First-principles data

NaNiCoVO6 in C2 by r2SCAN+U → bulk modulus 70 GPa
orthorhombic MnCuP in Pnma, orthorhombic by hybrid DFT (HSE06) → calculated band gap 0.50 eV
W3O5 in Cmcm by DFT (r2SCAN) → density 11.17 g/cm³, energy above competing phases 311 meV/atom, cohesive energy 6.42 eV/atom, states at Fermi level 0.24 per eV per atom
bcc chromium by DFT (r2SCAN) → density 6.65 g/cm³, cohesive energy 3.49 eV/atom, states at Fermi level 0.103 per eV per atom [experiment: density 7.19 g/cm³ (wrought metal), cohesive energy 95 kcal/mol (298 K)]
Y2CdTi2S7 in C2/m, double counting: fixed, bands: pbesol, kelvin: 600 by PBEsol+DMFT at 600 K with a fixed double counting → magnetic ions' share of the states at the poorer edge of the gap by DMFT, taken as 0 if there is no gap or a wide band sets it 0.00 %
LaMoN3 in P4mm by DFT (r2SCAN) → net moment 0.00 μB per atom
SrMn3O4 in C2/c by r2SCAN+U → net moment 0.00 μB per atom
AlBO3 in C2/c by the RPA on formation and cohesion (on r2SCAN's orbitals) → formation energy by the RPA -2.99 eV per atom, cohesive energy by the RPA 6.22 eV per atom
triclinic La2MoO6 in P-1, triclinic, (01-1)-oriented surface by DFT (r2SCAN) → surface energy 0.35 J/m²
triclinic Re3HSe4 in P-1, triclinic by DFT (r2SCAN) → electronic permittivity by r2SCAN 9.47
trigonal Bi3GaTe6 in P-3m1, trigonal by r2SCAN+rVV10 → calculated band gap 0.00 eV
Mn3RuN in Pm-3m by DFT (r2SCAN) → density 7.71 g/cm³, energy above competing phases 52 meV/atom, cohesive energy 4.46 eV/atom, states at Fermi level 0.48 per eV per atom